PBEsol ΔSCF on r2SCAN+rVV10 geometries gives a surface Zn atom (bonded to 4 O; 1.3 Å below the adsorbate-free surface's top heavy atom; Zn-O 1.98 to 2.10 Å) beside the adsorbed product of the step OH* + AcOH → OAc* + H2O on hydroxylated w-ZnO(0001) with a bridging OH coverage of 5.6 nm⁻² (surface coverage 0.92 nm⁻²) (remark: the slab has an unscreened polarization field; the slab's own field lowers the top's lines by roughly 0.2 eV against the substrate's; the product may have lower forms) a Zn 2p3/2 BE shift from the substrate signal of 0.66 eV.